Calculated properties

CoCp adsorbed on Si-terminated CoSi2(111) precovered with 2.0 Co(Cp) per nm², simulation cell of 1.49 nm² in the surface plane | RPBE//rev-vdW-DF2 (remark: the same calculation in rev-vdW-DF2 missed its lab check on clean surfaces) | formation energy (against Co(s), CH4(g) and H2(g)): 6.11 eV
SiH<sub>3</sub>SiH<sub>2</sub>SiH<sub>2</sub> on Si-terminated h-MoSi<sub>2</sub>(10-11) | RPBE//rev-vdW-DF2 (remark: the same calculation in rev-vdW-DF2 missed its lab check; a bond is so stretched that an adsorbate may be little more than its pieces; some starts fell apart, so it may be short-lived) | formation energy (against SiH4(g) and H2(g)): 0.05 eV
O-site Cl dopant in amorphous InGaZnO (In/Ga/Zn = 1/2/1), site: O, original neighbors: Ga 1.84 Å, Ga 1.93 Å, In 2.10 Å, Zn 2.30 Å, Fermi level: CBM, reference states: ½Cl<sub>2</sub> and ½O<sub>2</sub> | HISS (remark: a learned potential made the glass; not checked against measurements; one site in one model; the ion has left its site, so it's more like an interstitial near a neutral vacancy; includes a lasting rearrangement of the glass) | formation energy (charge -1): 3.03 eV
O-site N dopant in amorphous InGaZnO (In/Ga/Zn = 2/2/1), O position with an original first shell of Ga at 1.83 Å, Zn at 1.99 Å and In at 2.18 Å, E<sub>C</sub> − E<sub>F</sub> = 0, w.r.t. ½N<sub>2</sub> and ½O<sub>2</sub> | DD-PBE0 (remark: a learned potential made the glass; not checked against measurements, and a related check on crystals missed; one site in one model) | formation energy (charge +1): 6.10 eV | formation energy (charge -1): 3.71 eV
an O vacancy near the interface of SiO2 on 4H-SiC(1-100), 4.6 Å into the amorphous SiO2 from interface 2, at a site bonded to 2 Si, Fermi level at the VBM of 4H-SiC, against O2 molecules | HISS (remark: one site in one model; not checked against measurements) | formation energy (charge +1): 4.58 eV | formation energy (charge 0): 7.16 eV | formation energy (charge -1): 10.97 eV | formation energy (charge -2): 15.33 eV
interstitial O in non-crystalline In-Zn oxide of metal ratio In:Zn = 1:3, at a site where it rests at charge 0 as a peroxide ion, with O bonded to Zn at 1.94 Å, In at 2.17 Å, and O bonded to Zn at 1.98 Å, In at 2.24 Å, In at 2.63 Å, Fermi level at the conduction band minimum, against ½O2 | hybrid DFT (HSE06) (remark: a learned potential made the glass; not checked against measurements, and a related check on crystals missed; one site in one model) | formation energy (charge 0): 0.95 eV
HCO on the (111) surface of rhodium precovered with 4.0 carbon atoms per nm², simulation cell of 1.01 nm² in the surface plane | rev-vdW-DF2 (remark: this method missed its lab check on clean surfaces) | formation energy (against CH4(g), H2O(g) and H2(g)): 1.42 eV
MoHI<sub>3</sub>_ads on molybdenum (110) | rev-vdW-DF2 (remark: this method missed its lab check; some starts fell apart, so it may be short-lived) | formation energy (against Mo(s), HI(g) and H2(g)): -6.89 eV
cyclo[C(CHC)CHCHCHCH] adsorbed on Ni(111) | optB88-vdW//rev-vdW-DF2 (remark: the same calculation in rev-vdW-DF2 missed its lab check) | formation energy (against CH4(g) and H2(g)): 6.97 eV
CH3CHOH adsorbed on Ru(0001) precovered with 1.3 PhEt per nm², 1.59 nm² cell, PhEt: ethylbenzene | r²SCAN+rVV10//rev-vdW-DF2 (remark: the same calculation in rev-vdW-DF2 missed its lab check on clean surfaces) | formation energy (against CH4(g), H2O(g) and H2(g)): 1.48 eV
near-interface hydrogen interstitial in a-HfO<sub>2</sub>/ML-MoS<sub>2</sub>, 0.2 Å into the amorphous HfO2 from interface 1, bonded to 1 O at charge +1, bonded to 1 Hf at charge -1, Fermi level at the VBM of monolayer MoS2, against H2 molecules | HISS (remark: one site in one model; not checked against measurements) | formation energy (charge +1): -2.77 eV | formation energy (charge -1): 3.05 eV
CCHCH<sub>2</sub>CCCHCHC_ads on iridium (111) | RPBE//rev-vdW-DF2 (remark: the same calculation in rev-vdW-DF2 missed its lab check) | formation energy (against CH4(g) and H2(g)): 9.95 eV
O vacancy near an interface of the HfO<sub>2</sub>/SiO<sub>2</sub>/Si(001) stack, 3.5 Å into the amorphous HfO2 from interface 2, the first interface of SiO2 with HfO2, at a site bonded to 3 Hf, Fermi level at the VBM of Si, against O2 molecules | hybrid DFT (HSE06) (remark: one site in one model; not checked against measurements) | formation energy (charge 0): 6.48 eV
adsorbed SiC on Co/Si-terminated CoSi(100) | rev-vdW-DF2 (remark: this method missed its lab check) | formation energy (against CH4(g), SiH4(g) and H2(g)): 1.62 eV
O-site N dopant in amorphous InGaZnO (In/Ga/Zn = 1/3/2), where the host O had bonds of 1.82 Å to Ga and 1.99, 2.00 and 2.02 Å to Zn, Fermi level at the bottom of the conduction band, with respect to 1/2 N<sub>2</sub> and 1/2 O<sub>2</sub> | DD-PBE0 (remark: a learned potential made the glass; not checked against measurements, and a related check on crystals missed; one site in one model) | formation energy (charge +1): 6.66 eV | formation energy (charge -1): 3.21 eV
Al(CH<sub>3</sub>CH(CH<sub>2</sub>)CH<sub>3</sub>)Cl* on Al/Co-terminated CoAl(110) | RPBE//rev-vdW-DF2 (remark: the same calculation in rev-vdW-DF2 missed its lab check) | formation energy (against Al(s), CH4(g), HCl(g) and H2(g)): 1.14 eV
CFCO_ads on copper (111) | optB88-vdW//rev-vdW-DF2 (remark: the same calculation in rev-vdW-DF2 missed its lab check) | formation energy (against H2O(g), CH4(g), HF(g) and H2(g)): 5.03 eV
single nitrogen vacancy near the interface of fully strained Al<sub>0.25</sub>Ga<sub>0.75</sub>N on (0001)-oriented GaN, 1.6 Å into the GaN from interface 1, the Ga face, (0001), of GaN against Al0.25Ga0.75N, at a site bonded to 4 Ga, Fermi level at the VBM of GaN, against N2 molecules | hybrid DFT (HSE06) (remark: one site in one model; not checked against measurements) | formation energy (charge +3): 0.17 eV | formation energy (charge +2): 0.67 eV | formation energy (charge +1): 1.08 eV | formation energy (charge 0): 4.16 eV | formation energy (charge -1): 7.30 eV
Mo/N-terminated β-Mo<sub>2</sub>N(001) with adsorbed CHNH | rev-vdW-DF2 (remark: this method missed its lab check) | formation energy (against CH4(g), NH3(g) and H2(g)): 0.32 eV
F interstitial in amorphous In-Ga-Zn-O (In:Ga:Zn = 2:1:2), site of a threefold-coordinated fluoride anion at charge -1, F bound to Zn at 1.91 and 2.21 Å and In at 2.40 Å, E<sub>F</sub> at the bottom of the conduction band, ½F<sub>2</sub> reference | hybrid DFT (HSE06) (remark: a learned potential made the glass; not checked against measurements; one site in one model) | formation energy (charge -1): -3.09 eV
cyclic adsorbate CCHCHCHCH on the Si termination of HfSi(210) (lattice constants a > c > b) | optB88-vdW//rev-vdW-DF2 (remark: the same calculation in rev-vdW-DF2 missed its lab check) | formation energy (against CH4(g) and H2(g)): 4.68 eV
interstitial O<sub>2</sub> molecule in InGaZnO<sub>4</sub> (amorphous, low density, 4.75 g/cm³), site: beside a void, form at q = 0: triplet O<sub>2</sub>, metal bonds: none on either O, E<sub>C</sub> − E<sub>F</sub> = 0 eV, reference: O<sub>2</sub>(g) | hybrid DFT (HSE06) (remark: a learned potential made the glass; not checked against measurements, and a related check on crystals missed; without dispersion; one site in one model) | formation energy (charge 0): -0.02 eV | formation energy (charge -1): -0.02 eV | formation energy (charge -2): 0.18 eV
CH<sub>3</sub>CH<sub>2</sub>CH<sub>2</sub>CH<sub>2</sub> adsorbed on the silicon-terminated (021) face of the C49 polymorph of TiSi<sub>2</sub> (a axis shortest, b axis longest) | optB88-vdW//rev-vdW-DF2 (remark: the same calculation in rev-vdW-DF2 missed its lab check) | formation energy (against CH4(g) and H2(g)): 1.48 eV
adsorbed AlClF on Al/Rh-terminated RhAl(110) | RPBE//rev-vdW-DF2 (remark: the same calculation in rev-vdW-DF2 missed its lab check) | formation energy (against Al(s), HCl(g), HF(g) and H2(g)): -3.52 eV